ordered ZnGeAs0.5P1.5 in C2 by r2SCAN meta-GGA => shear modulus 52 GPa, Young's modulus 129 GPa
Ag2Ga2TeSe3 in C2 by r2SCAN meta-GGA => shear modulus 17 GPa, Young's modulus 47 GPa
Mn3O4 in I41/amd by r²SCAN+U+rVV10 => shear modulus 49 GPa, Young's modulus 131 GPa
MgSiF6 in R-3 by r²SCAN+rVV10 => shear modulus 48 GPa, Young's modulus 102 GPa
Li2ReBr6 in R-3 by r²SCAN+rVV10 => shear modulus 11 GPa, Young's modulus 27 GPa
ZnGeF6 in Fm-3m by r2SCAN meta-GGA => shear modulus 39 GPa, Young's modulus 104 GPa
CuLa4O7 in C2/m by r²SCAN+rVV10 => shear modulus 58 GPa, Young's modulus 152 GPa
Sc6Rh7Al16 in Fm-3m by r²SCAN+rVV10 => shear modulus 73 GPa, Young's modulus 188 GPa